First-principles data

* KBaBP2O8 (space group Cc): r²SCAN, static, by perturbation theory maximum static nonlinear optical coefficient d over all directions for parallel polarisations 1.009 pm/V, zero-frequency second-order non-linear optical coefficient d of the powder 0.57 pm/V
* Zn2(BO3)(OH) (space group P21, monoclinic): r²SCAN, static, by perturbation theory maximum static nonlinear optical coefficient d over all directions for parallel polarisations 1.55 pm/V, zero-frequency second-order non-linear optical coefficient d of the powder 0.87 pm/V
* LiAlSe2 (space group Pna21, orthorhombic): r²SCAN, static, by perturbation theory maximum static nonlinear optical coefficient d over all directions for parallel polarisations 5.58 pm/V, zero-frequency second-order non-linear optical coefficient d of the powder 3.45 pm/V
* Sr3TiTa4O15 (space group Pc, monoclinic): r²SCAN, static, by perturbation theory maximum static nonlinear optical coefficient d over all directions for parallel polarisations 9.56 pm/V, zero-frequency second-order non-linear optical coefficient d of the powder 5.56 pm/V